Relaxed structures from a DFT study of Al on Si's site next to C on Si's site in Si3N4 (P63/m)

They can include metastable forms and reference structures, such as a clean host or a free molecule. Learned potentials proposed many of the starting structures, and made any amorphous part.

A periodic cell (AlCN96Si70, charge -2, net moment 1 μB), relaxed in DD-r2SCAN (24.8% exact exchange):
168
Lattice="0 -13.1054 0 11.3496 -6.5527 0 -3.7832 6.5527 11.5686" pbc="T T T"
N 8.564 -15.294 0.727
Si 5.375 -14.614 0.724
Si 9.952 -14.269 0.736
N 5.176 -12.898 0.718
N 1.355 -11.147 0.717
N 8.944 -11.136 0.736
Si -0.226 -10.449 0.727
Si 7.357 -10.434 0.729
N -0.015 -8.742 0.725
N 4.801 -8.685 0.718
N 7.563 -8.729 0.694
Si 1.571 -8.068 0.728
Si 9.153 -8.075 0.714
Si 6.205 -7.647 0.677
N 1.411 -6.351 0.739
N 8.998 -6.361 0.695
N 5.312 -4.605 0.734
N 1.025 -2.173 0.719
N 3.809 -2.211 0.728
Si 2.432 -1.174 0.724
Si 3.691 -3.946 0.805
C 6.247 -5.147 1.712
N 6.238 -6.541 1.969
N 7.468 -4.441 2.03
N 3.779 -10.914 2.146
Si 8.89 -5.428 2.146
N 10.29 -17.492 2.166
Si 7.71 -15.831 2.153
N 6.194 -15.038 2.166
N 2.37 -13.307 2.153
N 9.932 -13.319 2.173
Si 5.154 -11.951 2.17
Si 2.2 -11.588 2.158
Si 9.768 -11.598 2.183
N 6.55 -10.938 2.164
Si 3.993 -9.191 2.177
N 2.388 -8.527 2.165
N 9.996 -8.506 2.156
Si 1.403 -5.397 2.187
N 0.008 -4.376 2.176
N 2.802 -4.404 2.203
Si 0.212 -2.665 2.165
N 8.565 -15.322 3.585
Si 5.342 -14.641 3.617
Si 9.946 -14.279 3.606
N 5.173 -12.9 3.61
N 8.919 -11.164 3.614
N 1.355 -11.144 3.599
Si -0.232 -10.455 3.612
Si 7.353 -10.395 3.606
N -0.017 -8.745 3.615
N 4.748 -8.684 3.594
N 7.6 -8.733 3.578
Si 1.573 -8.067 3.619
Si 9.138 -8.069 3.607
Al 6.194 -7.514 3.566
N 1.391 -6.349 3.631
N 8.961 -6.34 3.61
N 0.997 -2.159 3.613
N 3.745 -2.153 3.615
Si 2.39 -1.138 3.606
Si 3.615 -3.893 3.68
N 5.125 -4.444 3.805
Si 5.156 -11.945 5.047
Si 2.199 -11.576 5.047
Si 4.003 -9.183 5.03
N 2.356 -0.188 5.049
N 3.78 -10.907 5.052
N 6.55 -10.927 5.055
N 2.396 -8.519 5.068
N -1.429 -6.775 5.053
Si 1.359 -5.393 5.076
Si 8.912 -5.398 5.065
Si -1.608 -5.053 5.054
Si 5.952 -4.988 5.086
N -0.03 -4.375 5.064
N 2.7 -4.343 5.109
N 7.577 -4.344 5.09
Si 0.2 -2.667 5.057
Si 7.764 -2.66 5.054
N -1.365 -1.948 5.062
N 6.217 -1.905 5.064
N -1.014 2.155 5.067
N 6.201 -6.667 5.172
N 8.581 -15.269 6.506
N 5.181 -12.887 6.501
N 8.921 -11.153 6.507
N 1.369 -11.133 6.498
Si -0.213 -10.447 6.51
Si 7.349 -10.426 6.498
N -0.006 -8.738 6.515
N 4.798 -8.704 6.501
N 7.566 -8.726 6.523
Si 1.578 -8.064 6.509
Si 9.145 -8.056 6.503
Si -1.38 -7.707 6.506
Si 6.194 -7.662 6.507
N 1.383 -6.35 6.519
N 8.99 -6.34 6.52
Si 3.582 -3.887 6.518
N 1.005 -2.161 6.503
N 3.782 -2.169 6.502
Si 5.369 -1.501 6.5
Si 2.404 -1.146 6.482
N 5.156 -4.549 6.596
Si 5.163 -11.95 7.943
N 3.79 -10.915 7.936
Si 4.002 -9.204 7.938
Si -1.586 -5.042 7.947
N -0.004 -4.368 7.95
Si 0.205 -2.66 7.947
Si 7.78 -2.665 7.949
N 6.212 -1.947 7.947
N 2.38 -0.201 7.924
Si 2.21 1.518 7.932
N 6.556 -10.931 7.952
N 2.418 -8.506 7.954
N -1.401 -6.759 7.953
N 6.176 -6.756 7.993
Si 1.376 -5.398 7.958
Si 5.987 -5.043 7.985
N 2.766 -4.384 7.973
N 7.577 -4.369 7.981
N -1.372 -1.961 7.954
Si -2.399 1.152 7.965
N -1.001 2.168 7.973
Si 7.364 -10.439 9.395
N 0.008 -8.737 9.406
N 4.802 -8.715 9.394
N 7.574 -8.734 9.413
Si 1.591 -8.06 9.401
Si -1.365 -7.705 9.4
Si 6.196 -7.701 9.414
N 1.397 -6.344 9.403
N -2.412 -4.599 9.397
N 5.166 -4.591 9.439
Si 3.586 -3.899 9.408
N 1.012 -2.166 9.389
N 3.793 -2.191 9.377
Si -2.194 -1.507 9.403
Si 5.376 -1.517 9.389
Si 2.415 -1.159 9.358
N -2.356 0.211 9.416
N 5.203 0.2 9.383
N 1.396 1.975 9.378
Si -0.182 2.655 9.422
N -2.759 4.383 9.399
Si 5.178 -11.963 10.829
N 3.82 -10.923 10.788
N 6.566 -10.942 10.837
Si 4 -9.219 10.835
N 2.429 -8.503 10.841
N -1.389 -6.763 10.848
Si 1.373 -5.397 10.849
Si -1.583 -5.043 10.847
N -0.001 -4.36 10.843
Si 7.788 -2.667 10.845
N -1.372 -1.962 10.85
N 6.207 -1.973 10.834
N 2.402 -0.207 10.768
Si 2.247 1.502 10.811
N 6.161 -6.764 10.867
Si 6.003 -5.043 10.87
N 2.772 -4.388 10.851
N 7.598 -4.377 10.859
Si 0.216 -2.647 10.851
Si -2.359 1.152 10.871
N -0.926 2.127 10.894

A periodic cell (AlCN96Si70, net moment 1 μB), relaxed in r2SCAN:
168
Lattice="0 -13.173 0 11.4081 -6.5865 0 -3.8027 6.5865 11.6245" pbc="T T T"
N 4.688 -8.52 0.399
Si 6.232 -7.693 0.647
N 8.635 -15.339 0.728
Si 5.403 -14.725 0.722
Si 10.043 -14.324 0.718
N 5.293 -13.011 0.724
N 1.356 -11.222 0.72
N 8.978 -11.199 0.73
Si -0.206 -10.492 0.717
Si 7.391 -10.5 0.722
N 0.028 -8.774 0.666
N 7.577 -8.778 0.715
Si 1.613 -8.077 0.746
Si 9.183 -8.105 0.73
N 1.4 -6.361 0.711
N 9.022 -6.379 0.722
N 5.182 -4.611 0.714
Si 3.591 -3.92 0.722
N 1.004 -2.211 0.74
N 3.801 -2.207 0.723
Si 2.4 -1.19 0.734
N 3.806 -11.062 2.018
Al 4.012 -9.232 2.053
N 6.175 -6.809 2.142
N 10.387 -17.564 2.171
Si 7.819 -15.855 2.177
N 6.226 -15.176 2.181
N 2.359 -13.415 2.183
N 10.006 -13.382 2.177
Si 5.196 -12.044 2.156
Si 2.216 -11.683 2.153
Si 9.811 -11.658 2.186
N 6.574 -10.976 2.173
N 10.028 -8.557 2.179
N 2.358 -8.513 2.18
Si 1.376 -5.432 2.186
Si 8.996 -5.427 2.173
Si 6.011 -5.077 2.168
N -0.008 -4.397 2.196
N 2.786 -4.421 2.177
N 7.606 -4.4 2.172
Si 0.2 -2.685 2.201
N 8.615 -15.343 3.631
Si 5.392 -14.701 3.628
Si 10.021 -14.329 3.635
N 5.226 -12.974 3.625
N 1.386 -11.209 3.612
N 8.975 -11.204 3.638
Si -0.199 -10.495 3.623
Si 7.39 -10.483 3.631
N -0.013 -8.78 3.641
N 4.86 -8.763 3.636
N 7.621 -8.772 3.628
Si 1.581 -8.093 3.625
Si 9.204 -8.098 3.634
Si 6.218 -7.751 3.622
N 1.387 -6.365 3.647
N 9.027 -6.373 3.627
N 5.177 -4.626 3.625
Si 3.593 -3.919 3.631
N 3.799 -2.202 3.634
Si 2.409 -1.17 3.642
N 1.009 -2.194 3.666
N 3.807 -10.975 5.045
Si 4.025 -9.244 5.041
Si 5.191 -12.013 5.072
Si 2.217 -11.653 5.069
N 6.6 -11.002 5.089
N 2.426 -8.546 5.079
N -1.418 -6.789 5.089
N 6.221 -6.782 5.076
Si 1.376 -5.424 5.098
Si 8.99 -5.422 5.078
Si -1.598 -5.066 5.096
Si 6.018 -5.067 5.08
N -0.007 -4.386 5.137
N 2.78 -4.405 5.089
N 7.608 -4.383 5.082
Si 0.206 -2.673 5.134
Si 7.812 -2.667 5.085
N -1.372 -1.96 5.095
N 6.223 -1.973 5.086
N 2.38 -0.213 5.094
N -1.01 2.177 5.078
N 8.617 -15.34 6.541
N 5.214 -12.959 6.533
N 1.382 -11.197 6.526
Si -0.204 -10.492 6.529
Si 7.401 -10.495 6.541
N 0.001 -8.775 6.54
N 4.817 -8.757 6.525
N 7.6 -8.779 6.539
Si 1.597 -8.101 6.532
Si 9.182 -8.094 6.528
Si -1.383 -7.738 6.542
Si 6.217 -7.738 6.523
N 9.016 -6.372 6.533
N 5.172 -4.619 6.534
Si 3.591 -3.905 6.538
N 3.796 -2.189 6.54
Si 5.388 -1.512 6.533
N 8.993 -11.193 6.56
N 1.401 -6.369 6.555
N 1.005 -2.173 6.619
Si 2.413 -1.154 6.553
Si 5.192 -12.011 7.986
N 3.809 -10.973 7.981
N 6.594 -10.987 7.997
Si 4.02 -9.253 7.976
N 2.429 -8.562 7.985
N -1.406 -6.788 8.001
N 6.207 -6.792 7.984
Si 1.391 -5.428 8.012
Si -1.59 -5.065 8.019
Si 6.01 -5.069 7.986
N 2.775 -4.387 7.997
N 7.599 -4.39 7.983
Si 7.802 -2.675 7.987
N -1.4 -1.96 7.986
N 6.213 -1.973 7.99
N 2.384 -0.198 7.998
Si -2.423 1.167 7.98
Si 2.214 1.535 7.981
N -1.015 2.177 7.982
N 0.011 -4.366 8.115
Si 0.167 -2.636 8.086
N -0.004 -8.781 9.441
N 4.838 -8.751 9.431
Si 1.594 -8.119 9.438
Si -1.399 -7.759 9.447
Si 6.24 -7.734 9.44
N 1.443 -6.394 9.444
N 5.173 -4.612 9.439
N 3.769 -2.19 9.443
Si -2.194 -1.492 9.43
Si 5.378 -1.517 9.44
N -2.393 0.221 9.44
N 5.217 0.209 9.437
N 1.38 1.99 9.433
Si -0.211 2.679 9.437
N -2.8 4.396 9.439
Si 7.403 -10.495 9.452
N 7.639 -8.774 9.471
N -2.426 -4.618 9.464
Si 3.588 -3.913 9.451
Si 2.434 -1.102 9.469
N 0.861 -1.963 9.613
Si 5.188 -12.015 10.892
N 6.585 -10.99 10.893
N 3.83 -10.947 10.89
Si 4.036 -9.24 10.889
N 2.43 -8.587 10.886
N -1.49 -6.852 10.905
N 6.198 -6.785 10.892
Si 1.409 -5.464 10.91
Si -1.612 -5.125 10.914
Si 6.005 -5.064 10.897
N -0.015 -4.515 10.932
N 2.789 -4.415 10.897
N 7.592 -4.386 10.891
Si 7.799 -2.673 10.901
C 0.191 -1.956 10.857
N 6.208 -1.974 10.896
N -1.197 -1.865 10.875
N 2.502 -0.121 10.868
Si -2.431 1.175 10.892
Si 2.237 1.582 10.884
N -1.018 2.175 10.889

A periodic cell (AlCN96Si70, charge -2, net moment 1 μB), relaxed in r2SCAN:
168
Lattice="0 -13.173 0 11.4081 -6.5865 0 -3.8027 6.5865 11.6245" pbc="T T T"
N 8.608 -15.372 0.731
Si 5.403 -14.69 0.727
Si 10.003 -14.343 0.739
N 5.203 -12.965 0.722
N 1.362 -11.204 0.721
N 8.989 -11.194 0.74
Si -0.227 -10.503 0.73
Si 7.394 -10.488 0.733
N -0.015 -8.787 0.729
N 7.602 -8.774 0.698
N 4.826 -8.729 0.722
Si 1.579 -8.11 0.731
Si 9.2 -8.117 0.717
Si 6.237 -7.686 0.68
N 1.418 -6.384 0.743
N 9.045 -6.395 0.698
N 5.339 -4.628 0.74
N 1.031 -2.184 0.722
N 3.828 -2.222 0.731
Si 2.444 -1.179 0.727
Si 3.709 -3.966 0.809
C 6.279 -5.175 1.723
N 6.269 -6.575 1.981
N 7.506 -4.465 2.041
N 10.344 -17.583 2.177
Si 7.75 -15.911 2.163
N 6.226 -15.116 2.177
N 2.382 -13.375 2.164
N 9.983 -13.387 2.183
Si 5.181 -12.012 2.18
Si 9.818 -11.658 2.193
Si 2.212 -11.648 2.169
N 3.798 -10.97 2.156
N 6.584 -10.995 2.175
Si 4.014 -9.238 2.188
N 2.4 -8.57 2.175
N 10.048 -8.549 2.166
Si 8.938 -5.456 2.156
Si 1.41 -5.425 2.198
N 0.008 -4.398 2.186
N 2.816 -4.427 2.214
Si 0.213 -2.678 2.176
N 8.609 -15.4 3.602
Si 5.369 -14.716 3.634
Si 9.998 -14.353 3.624
N 5.2 -12.967 3.627
N 1.362 -11.202 3.617
N 8.965 -11.222 3.632
Si -0.232 -10.509 3.63
Si 7.391 -10.448 3.624
N -0.016 -8.79 3.633
N 7.638 -8.778 3.596
N 4.773 -8.728 3.612
Si 1.581 -8.108 3.637
Si 9.185 -8.111 3.624
Al 6.226 -7.554 3.584
N 1.399 -6.382 3.649
N 9.007 -6.373 3.628
N 1.003 -2.17 3.63
N 3.765 -2.166 3.632
Si 2.403 -1.145 3.623
Si 3.636 -3.915 3.698
N 5.153 -4.473 3.816
Si 5.182 -12.006 5.072
Si 2.211 -11.636 5.072
N 3.8 -10.964 5.077
N 6.584 -10.984 5.079
Si 4.024 -9.23 5.054
N 2.409 -8.563 5.093
N -1.436 -6.809 5.078
Si 1.366 -5.421 5.101
Si 8.958 -5.425 5.089
Si -1.616 -5.079 5.079
Si 5.982 -5.015 5.109
N -0.03 -4.398 5.088
N 2.715 -4.366 5.134
N 7.614 -4.367 5.112
Si 0.201 -2.68 5.082
Si 7.804 -2.674 5.078
N -1.371 -1.957 5.086
N 6.249 -1.915 5.089
N 2.368 -0.189 5.073
N -1.019 2.166 5.091
N 6.232 -6.701 5.196
N 8.625 -15.347 6.537
N 5.209 -12.954 6.532
N 1.375 -11.191 6.529
N 8.967 -11.21 6.538
Si -0.215 -10.501 6.542
Si 7.387 -10.479 6.53
N -0.006 -8.783 6.546
N 4.823 -8.748 6.532
Si 1.586 -8.106 6.541
Si 9.193 -8.098 6.534
Si -1.387 -7.747 6.537
Si 6.226 -7.701 6.539
Si 3.6 -3.907 6.55
N 1.011 -2.171 6.535
N 3.801 -2.18 6.533
Si 5.397 -1.509 6.532
Si 2.417 -1.151 6.513
N 7.605 -8.771 6.554
N 1.39 -6.383 6.551
N 9.036 -6.373 6.551
N 5.182 -4.573 6.627
Si 5.19 -12.011 7.981
N 3.81 -10.971 7.974
N 6.589 -10.988 7.991
Si 4.023 -9.251 7.976
N 2.431 -8.55 7.993
N -1.409 -6.793 7.991
N 6.207 -6.79 8.032
Si 1.383 -5.426 7.996
Si -1.595 -5.068 7.985
Si 6.017 -5.068 8.024
N -0.004 -4.39 7.988
N 2.78 -4.407 8.012
N 7.616 -4.392 8.019
Si 0.206 -2.673 7.985
Si 7.82 -2.678 7.987
N -1.378 -1.971 7.993
N 6.244 -1.957 7.985
N 2.392 -0.202 7.962
Si -2.412 1.158 8.003
Si 2.221 1.526 7.971
N -1.006 2.178 8.011
Si 7.402 -10.493 9.441
N 4.827 -8.759 9.439
Si 1.599 -8.102 9.446
Si -1.373 -7.744 9.445
N 1.404 -6.377 9.449
N -2.426 -4.623 9.442
N 1.017 -2.176 9.435
N 3.812 -2.202 9.423
Si -2.205 -1.515 9.448
Si 5.403 -1.524 9.435
Si 2.428 -1.164 9.403
N 5.23 0.201 9.429
N 1.403 1.985 9.423
N -2.773 4.406 9.444
N 0.008 -8.782 9.452
N 7.613 -8.779 9.458
Si 6.228 -7.74 9.459
N 5.192 -4.614 9.485
Si 3.604 -3.919 9.454
N -2.368 0.211 9.462
Si -0.183 2.668 9.467
N 3.84 -10.979 10.841
N 2.414 -0.208 10.821
Si 5.205 -12.025 10.882
N 6.599 -10.999 10.889
Si 4.021 -9.266 10.887
N 2.442 -8.546 10.893
N -1.397 -6.797 10.9
N 6.193 -6.798 10.92
Si 1.38 -5.425 10.901
Si -1.591 -5.069 10.899
Si 6.034 -5.069 10.923
N -0.001 -4.382 10.895
N 2.786 -4.411 10.904
N 7.637 -4.399 10.911
Si 0.217 -2.66 10.904
Si 7.828 -2.681 10.897
N -1.378 -1.972 10.902
N 6.24 -1.983 10.887
Si -2.371 1.158 10.923
Si 2.258 1.511 10.865
N -0.93 2.137 10.947
